DFT results

Q: What does HSE give for the (001) surface of Pt5Cu6Zn (Immm) (11.4 Å film)?
A: The work function is 5.08 eV.

Q: What does r²SCAN give for the point defect Ag_Au (5-fold site) in La2PdAu3Ge4 (P4mm, no. 99) (1 out of 12)?
A: The substitution energy is 0.76 eV.

Q: What does HSE12 give for Nb2RhAl3(10-10) (P6_3/mmc, no. 194) (thickness t = 9.0 Å)?
A: The computed band gap is 0.00 eV.

Q: What does DFT-LDA give for PdIn2(111) (Fm-3m, no. 225) (thickness t = 14.7 Å)?
A: The density of states within about 0.2 eV of the Fermi level is 0.413 states/eV per atom.

Task: estimate the r2SCAN+rVV10 result for orthorhombic perovskite NaCoF3(100) (thickness t = 5.6 Å) (remark: not the ground state).
Answer: ionization potential 5.12 eV

Q: What does GGA-PBEsol give for the neutral point defect In_Mg (next to 12 Mg) in Mg7In (C2/m, no. 12) (32-atom supercell)?
A: The density of states within about 0.4 eV of the Fermi level is 0.418 states/eV per atom.

Q: What does LAK give for a neutral Ni vacancy (site 1 of 2) in AgNiSO4F (P-1) (32-atom cell)?
A: The computed widest gap near the Fermi level is 2.257 eV and the computed gap between filled and empty levels is 0.000 eV.

Task: estimate the r²SCAN result for the point defect Fe_Mg in akimotoite (MgSiO3) (R-3, no. 148) (1 out of 8).
Answer: net spin moment of the cell 4 μB and largest spin moment on one atom 3.473 μB

Task: estimate the r2SCAN+SOC result for K2NbCl6(0001) (P-3m1, no. 164) (thickness t = 11.3 Å).
Answer: surface energy 0.06 J/m²

Q: What does GGA-PBEsol give for Cs2CuAgO2 (Fmmm, no. 69) (remark: doubtful)?
A: The mean electronic relative permittivity is 4.110 and the long-wavelength refractive index (mean over directions) is 2.027.

Q: What does PET-OMat-S (machine-learned potential) give for Ba2LiAg3In2Ge2 (Pmm2, no. 25)?
A: The transverse speed of sound in a polycrystal is 1.441 km/s and the elastic Debye temperature is 163.6 K.

Q: What does HSE give for a neutral C interstitial in LaZnAl (C2/m) (24-atom cell)?
A: The density of states within about 0.4 eV of the Fermi level is 0.379 states/eV per atom.

Task: estimate the r²SCAN result for the point defect Pd_Rh in LaRhSb2 (C2/m, no. 12) (1 out of 8).
Answer: mean distance from the doped site to its 4 nearest neighbours 2.655 Å

Task: estimate the r²SCAN result for Ti6MnP2(10-10) (P-62m, no. 189) (thickness t = 11.7 Å) (remark: doubtful).
Answer: density of states within about 0.2 eV of the Fermi level 0.752 states/eV per atom, spin polarisation near the Fermi level 4.24 % and largest spin moment on one atom 0.870 μB

Task: estimate the DFT-LDA result for Na substituting for Cd in chalcopyrite CdSnP2 (I-42d) (1 in 10) (remark: doubtful: it includes the strain energy of another functional's geometry).
Answer: substitution energy 0.80 eV

Q: What does rev-vdW-DF2 give for the point defect Zn_Ge in Hf2Ge (I4/mcm, no. 140) (1 out of 8)?
A: The density of states within about 0.4 eV of the Fermi level is 0.590 states/eV per atom.

Q: What does HSE12s give for the (0001) surface of Ni3In (P63/mmc) (4.2 Å film)?
A: The net moment is 0.71 μB per atom.

Task: estimate the HSE result for a (100) surface slab of YAl3O6 (roughly 10 angstroms thick, using the ordered phase's crystallographic axes, outermost aluminum atoms replaced by scandium).
Answer: ionization potential 3.22 eV

Task: estimate the r²SCAN result for the neutral point defect V_C (next to 6 Mo) in NbMo3Al2C2 (P3m1, no. 156) (32-atom supercell).
Answer: mean outward shift of the defect site's first shell of neighbours -0.116 Å and largest shift of a host atom 0.123 Å

Q: What does GGA-PBEsol give for Cs2SrZn2S4 (C2/m)?
A: The lattice constant a is 15.73 Å, the lattice constant b is 4.066 Å, the lattice constant c is 8.091 Å, the density is 4.183 g/cm³, the mean distance to the nearest neighbour is 2.629 Å and the β of the conventional cell is 110.0 °.

Q: What does PBEsol+SOC give for Ba2Cd(110) (I4/mmm, no. 139) (thickness t = 17.8 Å)?
A: The surface energy is 0.43 J/m².

Q: What does GGA-PBEsol give for the neutral point defect V_Al in LaYAl2O6 (Imm2, no. 44) (40-atom supercell)?
A: The net spin moment of the cell is 2.999 μB and the largest spin moment on one atom is 0.290 μB.

Task: estimate the r²SCAN result for the (110) surface of NiTaO4 (I41md) (9.3 Å film).
Answer: surface energy 1.09 J/m²

Q: What does HSE give for ZrFe4Si2 (P4_2/mnm, no. 136)?
A: The net moment is 1.57 μB per atom.

Q: What does HSE give for MgCd4S5(100) (I-4m2, no. 119) (thickness t = 6.2 Å)?
A: The computed smallest direct gap is 2.842 eV.

Q: What does r2SCAN+SOC give for a neutral V vacancy (site 1 of 3) in V5W11 (P4/mmm) (32-atom cell)?
A: The density of states within about 0.4 eV of the Fermi level is 0.592 states/eV per atom.

Q: What does r²SCAN give for MgAuP (P3m1, no. 156)?
A: The density of states within about 0.4 eV of the Fermi level is 0.186 states/eV per atom.

Task: estimate the GGA-PBEsol result for a (110) surface slab of IrCo2Al (thickness ≈ 7 Å).
Answer: work function 5.02 eV

Q: What does BLYP give for V6RhGa (Pm-3, no. 200)?
A: The density of states within about 0.4 eV of the Fermi level is 1.146 states/eV per atom.

Q: What does r2SCAN+D3(BJ) give for the neutral point defect V_Ti (site 2 of 2) in Ti3C2O (C2/m, no. 12) (supercell size: 36 atoms, reference: pure elements)?
A: The defect formation energy is 5.13 eV.

Task: estimate the GFN1-xTB (tight binding) result for SnSi5C2 (Pmm2, no. 25) (remark: doubtful: it relaxed to a cell whose proportions differ from the given one's by over 8%).
Answer: density of states within about 0.4 eV of the Fermi level 0.373 states/eV per atom

Task: estimate the HISS result for CaGeO3 perovskite(001) (Pnma, no. 62) (thickness t = 5.3 Å).
Answer: computed band gap 4.95 eV